formula & symmetry & system & functional & remark & formation energy per atom [eV per atom] & experiment \\
\hline
WBC & P$\bar{6}$m2 & - & PBEsol & - & 0.58 & - \\
MoTiSe$_2$Te$_2$ & - & 2D slab & MS2 & doubtful: it includes the strain energy of another functional's geometry & -0.58 & - \\
MoReO$_6$ & Amm2 & - & revTPSS & doubtful: it includes the strain energy of another functional's geometry & -1.54 & - \\
PbSi$_3$C$_2$Ge$_2$ & P3m1 & - & PET-OMAD-S (machine-learned potential) & - & 0.15 & - \\
BiInCa$_3$Ba$_3$O$_2$ & P$\bar{4}$m2 & - & LDA & - & -1.63 & - \\
Ba$_3$SiS & Pm$\bar{3}$m & - & PBE & - & -0.68 & - \\
AgGaSeS & I212121 & - & LDA & - & -0.51 & - \\
Sr2RuSnO6 & I4/m & - & LDA & - & -2.37 & - \\
FeLaO$_2$S & P4/mmm & - & PW91 & doubtful: it includes the strain energy of another functional's geometry & -1.76 & - \\
W$_3$HfN$_4$ & Cmmm & - & PBEsol & doubtful: it includes the strain energy of another functional's geometry & -0.47 & - \\
ordered PbS0.25Se0.25Te0.5 & Pm & - & rVV10 & - & -0.47 & - \\
WPCl & P$\bar{6}$m2 & - & r2SCAN & doubtful: it includes the strain energy of another functional's geometry & 0.04 & - \\
Cu$_2$NiAg & P4mm & - & RPBE & doubtful: it includes the strain energy of another functional's geometry & 0.16 & - \\
InYP$_2$ & P4/mmm & - & r2SCAN & - & -0.91 & - \\
cubic TiPbO$_3$ & - & input space group Pmmm, No. 47 & SCAN & - & -2.59 & TiPbO3 (macedonite, P4mm): formation enthalpy = -1198.7 kJ/mol (298.15 K) \\
SnPbOF$_2$ & Pmmn & - & PBEsol & - & -1.89 & - \\
Pd$_4$LaBaAs$_4$ & C2/m & - & SevenNet-l3i5 (machine-learned potential) & - & -0.85 & - \\
GaInTe$_2$ & P$\bar{6}$m2 & - & LDA & - & -0.31 & - \\
Sb2SeTe2 & Cm & - & r2SCAN & doubtful: it includes the strain energy of another functional's geometry & -0.10 & - \\
ZrC & P-6m2 & - & PBE & - & -0.22 & ZrC (Fm-3m): formation enthalpy = -47.8 kcal/mol \\
beta-CuCl & - & - & PBEsol & - & -0.42 & CuCl (cubic, F-43m): formation enthalpy = -135 kJ/mol \\
CuInIr4O8 & F-43m & - & PBE & - & -0.52 & - \\
SnHf$_2$Ba$_3$O$_9$ & P4/mmm & - & r2SCAN & doubtful: it includes the strain energy of another functional's geometry & -3.35 & - \\
Ga$_2$Ir$_2$Eu & P4/nmm & - & PBE+U & - & -0.57 & - \\